r²SCAN run on Y4Co2In5 in P2/m finished: formation energy = -0.44 eV/atom